DFT results

Task: estimate the SCAN+rVV10 result for K₂SnZn₂Te₄ (#12).
Answer: harmonic mean of the directional hole effective masses 0.509 m_e

Task: estimate the rSCAN result for LiGaSi (#194).
Answer: harmonic mean of the directional hole effective masses 0.279 m_e

Task: estimate the r2SCAN+D4 result for BaSrZnTeO₆ (#8) (remark: doubtful).
Answer: harmonic mean of the directional hole effective masses 1.301 m_e

Q: What does DFT (r2SCAN) give for ordered NaRbS₀.₅Se₀.₅ (#99) (remark: doubtful)?
A: The harmonic mean of the directional hole effective masses is 1.602 m_e.

Q: What does DFT-PBEsol give for ordered In₂Se₂.₅S₀.₅ (#6) (remark: doubtful)?
A: The harmonic mean of the directional hole effective masses is 0.683 m_e.

Task: estimate the DFT (r2SCAN) result for Na2InPS4 (I-42m).
Answer: harmonic mean of the directional hole effective masses 1.180 m_e

Q: What does DFT (r2SCAN) give for cesium hexafluoroosmate(V) (CsOsF₆) (#166) (remark: doubtful)?
A: The harmonic mean of the directional hole effective masses is 8.613 m_e.

Q: What does DFT (r2SCAN) give for Cu4HfTe4 (I-42m)?
A: The harmonic mean of the directional hole effective masses is 0.550 m_e.